Calculated properties

[r²SCAN] amorphous phase of In-Ga-Zn-O with 1:1:4 cation stoichiometry, O atom (bonded to 1 In, 1 Ga and 2 Zn; 1.63 Å from the defect) at an O vacancy (charge +2; the missing O was bonded to 1 Ga and 3 Zn; nearest metals Ga at 1.8 Å, Zn at 2.0 Å, Zn at 2.3 Å, Zn at 2.5 Å and Ga at 2.9 Å) (remark: not checked against measurements; a learned potential made the glass; without the cell's charged background, about 0.2 eV higher per unit of positive charge; with the core hole its sign may differ): initial-state O 1s core-level binding energy shift relative to the O average in the defect-free film = 0.38 eV, O 1s binding energy shift without final-state effects, relative to the same atom in the absence of the defect = 0.47 eV
[r²SCAN+rVV10] SiO2(101) (α-cristobalite, 4.9 single silanols/nm²), band of the Si-O stretch of OH bonded to Si (mixed with the symmetric N-C stretch of CH3 bonded to N; the higher in wavenumber of 2 such; one mode per cell) at the reacting site before the step O-Mo(NMe2)3* → O-MoH(NMe2)2* + MeN=CH2 (earlier: Mo(NMe2)4 binds at O-H and loses NMe2 as HNMe2), computational cell 1.6 nm² in area (remark: such values missed their lab check in r2SCAN+rVV10): ν̃_harm = 957 1/cm
[r²SCAN+rVV10] Mo(110) surface, no adsorbates or surface termination groups, reaction CCTBA → CO* + C11H10Co2O5* (dissociative adsorption), slab model with a 1.12 nm² lateral cell (remark: not checked against measurements): binding energy before reaction (negative if bound) = -6.01 eV, reaction energy with the separated reactants as the zero of energy, to the product = -5.76 eV, reaction energy for the lowest-energy site found, from separated reactants to product = -8.01 eV
[RPBE//r²SCAN+rVV10] β-Si3N4(10-10) surface without terminating groups, etch step CH2F2(g) → CH2F (on 1 N) + F (on 1 Si), with the surface's N-Si parted (CH2F2 breaking its C-F bond), simulation box with 1.32 nm² in-plane area (remark: not checked against measurements): ΔE‡ relative to the initial state of the path = 0.06 eV, TS energy relative to isolated reactants = -0.23 eV, reverse barrier height = 3.70 eV
[HSE06 on r²SCAN geometries] amorphous In-Ga-Zn oxide (In:Ga:Zn = 1:4:1), H atom (neighbours Zn at 1.73 Å (which has 3 O), Ga at 1.77 Å (4 O); nearest O at 2.51 and 2.59 Å) at an O vacancy holding two H (charge 0; as two H on metals; the missing O was bonded to 1 In, 1 Ga and 1 Zn; nearest metals Zn at 2.1 Å, Ga at 2.2 Å, In at 2.6 Å, Ga at 2.8 Å and Zn at 3.1 Å) (remark: such values missed their lab check, which had only other elements; a learned potential made the glass): NQCC C_Q for ²H = 0.073 MHz, asymmetry parameter η of the electric field gradient tensor = 0.06
[LAK on r²SCAN geometries] amorphous In-Zn oxide (In:Zn = 1:5), O atom (bonded to 4 Zn; 2.97 Å from the defect) at an O vacancy holding one H (charge -1; as H on metal; the missing O was bonded to 1 In and 3 Zn; nearest metals Zn at 1.8 Å, Zn at 2.0 Å, Zn at 2.2 Å, In at 2.7 Å and Zn at 3.0 Å) (remark: such values missed their lab check; a learned potential made the glass; it may ionize in a larger cell; metals trap two of the electrons, and in HSE06 such forms are almost never as stable as charge +1; includes a lasting rearrangement of the glass): ¹⁷O QCC (C_Q) = 3.08 MHz
[r²SCAN] wurtzite GaN with Lu on 33.3% of the cation sites, (0001) film at -3% biaxial strain, one quasi-random Ga32Lu16N48 cell, uniform polarization reversal through the layered hexagonal structure (remark: the same calculation in r2SCAN+rVV10 missed its lab check; real films switch at far lower fields): intrinsic coercive field from max. dE/dP along the path, forward switching = 43.4 MV/cm, backward-switching intrinsic E_c, from the steepest gradient of the energy–polarization path = 44.1 MV/cm
[ωB97M-V/SMD//B3LYP-D4] Si(CH3)2-O Si-O bond of the ring Si(CH3)2O(SiH2O)2 (a low-k organosilicate cluster model) cleaved by HF2⁻ in water, plus 3 explicit H2O, etchant conc. 1 M, proceeding associatively (remark: this method missed its lab check): ΔG(separated reactants → reactant complex) at 25 °C = 29.9 kJ/mol, activation free energy from the separated reactants to the first transition state (Si–F bond formation) at 25 °C = 87.0 kJ/mol, Gibbs free energy change for forming the intermediate adduct from the separated reactants at 25 °C = 64.0 kJ/mol, free energy of the second transition state (Si–O bond breaking and hydrogen transfer) with respect to the isolated reactants at 25 °C = 64.4 kJ/mol, Gibbs free energy of the product complex relative to the separated reactants at 25 °C = 12.2 kJ/mol
[optB88-vdW//rev-vdW-DF2] CH2OH adsorbed on Ru(0001) precovered with 1.3 (Cp) per nm², 1.59 nm² cell (remark: the same calculation in rev-vdW-DF2 missed its lab check on clean surfaces): formation energy relative to CH4(g), H2O(g) and H2(g) = 0.86 eV
[transition-state theory on PBEsol with r²SCAN+rVV10's prefactor] single Ni adatom at a close-packed step of W(110) (remark: the same calculation in r2SCAN+rVV10 missed its lab check on barriers): k_terrace per path for hopping (T = 25 °C) = 1800 s⁻¹, k_terrace per path for hopping (T = 100 °C) = 110000 s⁻¹, k_terrace per path for hopping (T = 250 °C) = 1.2e+07 s⁻¹, k_terrace per path for hopping (T = 400 °C) = 1.7e+08 s⁻¹
[transition-state theory on PBEsol with r²SCAN+rVV10's prefactor] lone Zr adatom on stepped Al(111) at the B step (triangular microfacet) (remark: the same calculation in r2SCAN+rVV10 missed its lab check on barriers; the search for paths was incomplete; a lower site may have been missed; the adatom is metastable, as it's lower once it enters or rearranges the surface; a saddle lies slightly off the traced path; the prefactor is assumed, and may be tenfold off): k_terrace per path for hopping (T = 25 °C) = 1.2e+08 s⁻¹, k_terrace per path for hopping (T = 100 °C) = 8.5e+08 s⁻¹, k_terrace per path for hopping (T = 250 °C) = 7.9e+09 s⁻¹, k_terrace per path for hopping (T = 400 °C) = 2.7e+10 s⁻¹
[r²SCAN molecular dynamics] H-terminated Si(110) (one H per surface Si) after addition of 4.8 HCl per nm², recoil ejection of H from the surface, T = 0 K, cell area A = 1.25 nm², outward recoil ⊥ surface, H bound to 1 surface Si, height −0.81 Å relative to the topmost atom (remark: not checked against measurements): outward kinetic energy of the emitted hydrogen atom far from the surface, estimated for a recoil of 4.299 eV = 0.17 eV, outward kinetic energy of the emitted hydrogen atom far from the surface, estimated for a recoil of 5.614 eV = 1.58 eV
[r²SCAN+rVV10] short-circuited Ru/wz-Al0.67Sc0.33N/Ru heterostructure with all layers (0001)-oriented, 8 cation planes thick, ordered alloy with zigzag chains of the rarer cation, hcp Ru strained to fit the film, abrupt single-domain model, with 2/3 N added for each outermost cation at its top interface, polarized away from the top interface, at the interface that the polarization points toward (remark: not checked against measurements): distance between the film's outermost cation plane and the first electrode plane = 2.53 Å, intralayer buckling of the electrode's 1st layer = 0.23 Å, areal Bader charge density of the nearer half of the electrode = -4.05 e/nm², average Bader charge of the film's outermost N atoms = -2.19 e, Δz_max of the film's N beyond its outermost cations = -0.39 Å
[r²SCAN on HSE06 geometries] 4H-SiC (P63mc), Pd on Si's site, 4H polytype, charge 0, spin 1, on the hexagonal site of Si, about Cs symmetry, nucleus: C with 4 Si at 1.87 to 1.89 Å, 4.79 Å from the atom with the most spin (remark: the ground state is unsure): integrated spin magnetization in the atom's Voronoi volume = 0.024 electrons
[ωB97X-D3(BJ)] reactant complex of the gas-phase protolysis Ir(Me-amd)(CO)2 + HCOOH → Ir(HCOO)(CO)2 + HMe-amd, singlet; HMe-amd: N,N'-dimethylacetamidine, Me-amd: N,N'-dimethylacetamidinate: H-N internuclear distance for the bond formed in going from reactants to products = 3.20 Å, H-N Mayer bond order (bond formed by the reaction) = 0.00
[DFT-LDA] 1 Al_Mg + 1 N_O in 16-formula-unit rock-salt MgO, lowest-energy arrangement found, stress-free, space group I4mm, pseudocubic axes with a ≤ b ≤ c, single domain at 0 K, clamped strain (remark: the same calculation in r2SCAN+rVV10 missed its lab check; r2SCAN+rVV10 misses the rise in permittivity seen in real (Be,Mg)O films): ⟨ε_s⟩ = 10.6, zero-frequency relative permittivity along a = 10.4, zero-frequency dielectric constant for E ∥ b = 10.7, static dielectric constant along c = 10.7